Compound  Symmetry  Functional  Result
tetragonal HfEuLi2F8  I-4  r2SCAN meta-GGA  2p-projected electron count per F site in the occupied bands 5.6; mean energy of the filled fluorine 2p states measured from the valence band edge -8.38 eV
orthorhombic TlCsTeSe3  Cmcm  r2SCAN+rVV10  ⟨q_Bader⟩(Cs) 0.81 e; ⟨q_Bader⟩(Tl) 0.55 e; ⟨q_Bader⟩(Te) 0.71 e; ⟨q_Bader⟩(Se) -0.69 e
monoclinic MgCuAs2O7  P21/c  r2SCAN meta-GGA  electron effective mass 18.00 m0
Sr2RhSn2  C2/m  r2SCAN meta-GGA  average imaginary part of the interband relative permittivity (800–2500 nm) 23
orthorhombic Ni3Rb2Se4  Fddd  r2SCAN meta-GGA  first-neighbor distance r(Ni–Se) 2.32 angstrom; first-neighbor distance r(Rb–Se) 3.55 angstrom
Tl2UCl6  P21/c  r2SCAN+U  density-of-states mass of conduction electrons 20 m0; effective conduction band density of states (300 K) 2.3e+21 per cm³; energy separation to the next conduction band of the same spin 0.00 eV; energy separation to the opposite-spin conduction band minimum 0.88 eV; hole mass 25 m0; hole DOS effective mass 7.2 m0
triclinic C4H8Br2CdO4Pb2  P-1  r2SCAN+rVV10  density-of-states mass of conduction electrons 2.0 m0; effective conduction band density of states (300 K) 7.2e+19 per cm³; energy distance from the lowest conduction band to the next 0.34 eV; hole mass 3.5 m0; hole DOS effective mass 5.6 m0; effective DOS Nv (T = 300 K) 3.3e+20 per cm³
monoclinic UK2I2Cl4  C2/m  r2SCAN+U  cell volume per atom 37.5 Å^3/atom